Compound, System, Functional, Remark, "Closest O···Al contact, O of the molecule to Al of the surface [angstrom]", "Closest O···H contact, O of the molecule to H of the surface [angstrom]", Percentage elongation of the most stretched Mo-O bond of the adsorbate [%], net molecular charge in the adsorbed state (Bader partitioning) [e]
amorphous Al2O3 with 7.2 OH/nm², "bis(acetylacetonato)dioxomolybdenum adsorbed, 2.22 nm² supercell", r2SCAN+rVV10, includes a surface proton's move; one patch of a glass that a learned potential made; the slab has a lower form, 1.89, 2.28, 3, -0.01